Simulation summary

compound & symmetry & functional & result \\
\hline
Na$_{2}$LiVCl$_{6}$ & No. 146 & r2SCAN+U & average vanadium spin moment with its induced spin polarisation included 2 μ_B \\
NiFe(BO3)2 & R-3 & r²SCAN & average nickel spin moment with its induced spin polarisation included 1.51 μ_B; average iron spin moment with its induced spin polarisation included 4.47 μ_B \\
Cs$_{3}$LiHg$_{2}$F$_{9}$ & No. 164 & r²SCAN & average mercury spin moment with its induced spin polarisation included 0.33 μ_B \\
Ni$_{2}$IrPt & No. 123 & r²SCAN & average nickel spin moment with its induced spin polarisation included 1.16 μ_B \\
Zr$_{2}$Mo$_{3}$Co & No. 166 & r²SCAN & average cobalt spin moment with its induced spin polarisation included 1.46 μ_B \\
Rb$_{3}$Ag$_{2}$NiF$_{9}$ & No. 164 & r²SCAN & average silver spin moment with its induced spin polarisation included 0.78 μ_B; average nickel spin moment with its induced spin polarisation included 1.56 μ_B \\
thallium jarosite (TlFe$_{3}$(SO$_{4}$)$_{2}$(OH)$_{6}$) & - & r2SCAN+U & average iron spin moment with its induced spin polarisation included 5 μ_B \\
EuCoP$_{2}$O$_{7}$ & No. 2 & r2SCAN+U & average europium spin moment with its induced spin polarisation included 6.99 μ_B; average cobalt spin moment with its induced spin polarisation included 2.99 μ_B \\
CrAsS & No. 29 & r²SCAN & average chromium spin moment with its induced spin polarisation included 3 μ_B \\
CaNiPdO$_{4}$ & No. 74 & r2SCAN+U & average nickel spin moment with its induced spin polarisation included 2 μ_B \\
CuMgMn4O8 & P1 & r²SCAN & average copper spin moment with its induced spin polarisation included 0.90 μ_B \\
K3AgMnCl6 & R-3c & r2SCAN+U+rVV10 & average manganese spin moment with its induced spin polarisation included 5 μ_B \\
KGdO2 & R-3m & r²SCAN & average gadolinium spin moment with its induced spin polarisation included 7 μ_B \\
HfFeP & No. 62 & r²SCAN & average iron spin moment with its induced spin polarisation included 1.89 μ_B \\
KOsF6 & R-3 & r²SCAN & average osmium spin moment with its induced spin polarisation included 3 μ_B \\
Na$_{3}$LiTc$_{2}$O$_{6}$ & No. 12 & r²SCAN & average technetium spin moment with its induced spin polarisation included 2.86 μ_B \\